Simulation summary

According to r²SCAN+rVV10//rev-vdW-DF2, Mo/N-terminated β-Mo₂N(001) with adsorbed Mo(HI)NI (remark: the same calculation in rev-vdW-DF2 missed its lab check; some starts fell apart, so it may be short-lived) has an E_f (vs. Mo(s), HI(g), NH₃(g), H₂(g)) of -1.71 eV.